DFT results

lithium metaarsenite [P21/m, no. 11] was studied in LDA (remark: doubtful: it relaxed to a cell whose proportions differ from the given one's by over 8%; without LO-TO splitting), where its highest-frequency Γ mode without LO–TO splitting equals 818 cm⁻¹.